We ran optB88-vdW on rev-vdW-DF2 geometries on an ordered monolayer of the phosphonic acid C12H27O3P (R-PO(OH)2 → RPO3H* + H*, R = dodecyl, H* on a surface anion) on bare hexagonal La2O3(0001) (2.99 molecules per nm², 2 per cell) (remark: this kind of calculation missed its lab check; such changes were mostly too negative; protons moved, so the layer isn't quite the equation's product; includes a rearrangement of the surface) and found that its coating-induced work function change Δφ from the vacuum level shift under flat-band conditions is -0.59 eV.
We ran BEEF-vdW on rev-vdW-DF2 geometries on an ordered monolayer of the phosphonic acid C12H27O3P (R-PO(OH)2 → RPO3H* + H*, R = dodecyl, H* on a surface anion) on pristine (1-102) face of the α polymorph of Al2O3 (molecules packed at 2.74 per nm², 2 to a cell) (remark: this kind of calculation missed its lab check; such changes were mostly too negative; protons moved, so the layer isn't quite the equation's product) and found that its coating-induced work function change Δφ from the vacuum level shift under flat-band conditions is -0.13 eV.
When an ordered monolayer of the carboxylic acid C19H38O2 (R-COOH → RCOO* + H*, R = octadecyl, H* on a surface anion) on bare GaN(10-10) (4.06 molecules per nm², 2 per cell) is calculated with r2SCAN+rVV10 on rev-vdW-DF2 geometries (remark: this kind of calculation missed its lab check; such changes were mostly too negative), the coating-induced work function change Δφ from the vacuum level shift under flat-band conditions is -0.98 eV.
We ran rev-vdW-DF2 on an ordered monolayer of the phosphonic acid C12H27O3P (R-PO(OH)2 → RPO3H* + H*, R = dodecyl, H* on a surface anion) on bare rutile SnO2(110) (molecules packed at 4.66 per nm², 2 to a cell) (remark: this kind of calculation missed its lab check; sensitive to the slab's thickness; such changes were mostly too negative; not every molecule is bonded to the surface) and found that its coating-induced work function change Δφ from the vacuum level shift under flat-band conditions is -2.10 eV.
We ran optB88-vdW on rev-vdW-DF2 geometries on an ordered monolayer of the phosphonic acid C10H6F17O3P (R-PO(OH)2 → RPO3H* + ½ H2, R = 1H,1H,2H,2H-perfluorodecyl) on clean copper (110) surface (molecules packed at 2.79 per nm², 1 to a cell) (remark: this kind of calculation missed its lab check; such changes were mostly too negative; noisy by about 0.05 eV; a thicker slab binds a little more weakly) and found that its work function difference (coated minus uncoated) is 0.12 eV.
We ran rev-vdW-DF2 on an ordered monolayer of the carboxylic acid C12H25NO2 (R-COOH → RCOO* + H*, R = 11-aminoundecyl, H* on a surface anion) on clean wurtzite ZnO(10-10) slab (molecules packed at 4.47 per nm², 3 to a cell) (remark: this kind of calculation missed its lab check; such changes were mostly too negative) and found that its coating-induced work function change Δφ from the vacuum level shift under flat-band conditions is -1.08 eV.
We ran rev-vdW-DF2 on an ordered monolayer of the phosphonic acid C6H7O3P (R-PO(OH)2 → RPO3* + H2, R = phenyl) on clean rhodium (111) surface (molecules packed at 4.6 per nm², 2 to a cell) (remark: this kind of calculation missed its lab check; such changes were mostly too negative) and found that its work function difference (coated minus uncoated) is -1.35 eV.
We ran rev-vdW-DF2 on an ordered monolayer of the alcohol C12H26O (R-OH → RO* + H*, R = dodecyl, H* on a surface anion) on bare rutile GeO2(110) (molecules packed at 4.2 per nm², 3 to a cell) (remark: this kind of calculation missed its lab check; sensitive to the slab's thickness; such changes were mostly too negative; protons moved, so the layer isn't quite the equation's product) and found that its coating-induced work function change Δφ from the vacuum level shift under flat-band conditions is -2.23 eV.
We ran r2SCAN+rVV10 on rev-vdW-DF2 geometries on an ordered monolayer of the carboxylic acid C13H10O2 (R-COOH → RCOO* + ½ H2, R = biphenyl-4-yl) on clean platinum (111) surface (molecules packed at 4.28 per nm², 2 to a cell) (remark: this kind of calculation missed its lab check; such changes were mostly too negative) and found that its work function difference (coated minus uncoated) is -2.35 eV.
When an ordered monolayer of the sulfonic acid C18H38O3S (R-SO3H → RSO3* + H*, R = octadecyl, H* on a surface anion) on bare tetragonal SrTiO3(001), SrO-ended (molecules packed at 3.3 per nm², 1 to a cell) is calculated with BEEF-vdW on rev-vdW-DF2 geometries (remark: this kind of calculation missed its lab check; such changes were mostly too negative), the coating-induced work function change Δφ from the vacuum level shift under flat-band conditions is 1.29 eV.
We ran rev-vdW-DF2 on an ordered monolayer of the thiol C4H10S (R-SH → RS* + ½ H2, R = butyl) on adsorbate-free NiAl(110) (molecules packed at 3.46 per nm², 2 to a cell) (remark: this kind of calculation missed its lab check; such changes were mostly too negative) and found that its work function difference (coated minus uncoated) is -1.45 eV.
When an ordered monolayer of the sulfonic acid C8H18O3S (R-SO3H → RSO3* + ½ H2, R = octyl) on clean silver (111) surface (molecules packed at 3.47 per nm², 1 to a cell) is calculated with r2SCAN+rVV10 on rev-vdW-DF2 geometries (remark: this kind of calculation missed its lab check; such changes were mostly too negative), the work function difference (coated minus uncoated) is -0.79 eV.
When an ordered monolayer of the amine C8H19N (R-NH2 → RNH2*, R = octyl) on bare AlN(10-10) (2.59 molecules per nm², 2 per cell) is calculated with BEEF-vdW on rev-vdW-DF2 geometries (remark: this kind of calculation missed its lab check; such changes were mostly too negative; protons moved, so the layer isn't quite the equation's product), the coating-induced work function change Δφ from the vacuum level shift under flat-band conditions is -0.85 eV.
When an ordered monolayer of the sulfonic acid C8H18O3S (R-SO3H → RSO3* + ½ H2, R = octyl) on bare TiN(100) (4.48 molecules per nm², 2 per cell) is calculated with BEEF-vdW on rev-vdW-DF2 geometries (remark: this kind of calculation missed its lab check; such changes were mostly too negative), the work function difference (coated minus uncoated) is 0.89 eV.
When an ordered monolayer of the phosphonic acid C12H27O3P (R-PO(OH)2 → RPO3* + H2, R = dodecyl) on clean nickel (111) surface (molecules packed at 4.81 per nm², 1 to a cell) is calculated with rev-vdW-DF2 (remark: this kind of calculation missed its lab check; such changes were mostly too negative), the work function difference (coated minus uncoated) is -1.23 eV.
We ran BEEF-vdW on rev-vdW-DF2 geometries on an ordered monolayer of the phosphonic acid C6H7O3P (R-PO(OH)2 → RPO3H* + H*, R = phenyl, H* on a surface anion) on bare β-Ga2O3(010) (molecules packed at 1.46 per nm², 1 to a cell) (remark: this kind of calculation missed its lab check; such changes were mostly too negative; protons moved, so the layer isn't quite the equation's product) and found that its coating-induced work function change Δφ from the vacuum level shift under flat-band conditions is 0.75 eV.